Simulation summary

Formula	Symmetry	Case	Theory	Remark	Result
Nb₂N	P3̄1m	oxygen diffusing interstitially, highest saddle point for diffusion in the (001) plane, O coordinated by 4 Nb	r2SCAN meta-GGA	-	energy ħω of the lower of the two O modes transverse to the diffusion path (frozen lattice) 34 meV; vibrational quantum of O for the higher of two modes orthogonal to the reaction coordinate (rigid host) 87 meV
NbB₂	P6/mmm	O bound to the B vacancy, nearest neighbors of O: 1 B	r2SCAN meta-GGA	the real crystal is probably full of vacancies, unlike this ideal one	O LVM energy (lowest of 3 modes, fixed host) 31 meV; intermediate ħω of the three localized O modes in a rigid host lattice 49 meV; energy of the highest of the three local vibrational modes of O in a frozen host lattice 93 meV
WN	Pm3̄m	O bound to the W vacancy, 3 W neighboring O, with off-lattice displacement of host N	r2SCAN meta-GGA	-	O LVM energy (lowest of 3 modes, fixed host) 44 meV; intermediate ħω of the three localized O modes in a rigid host lattice 64 meV; energy of the highest of the three local vibrational modes of O in a frozen host lattice 68 meV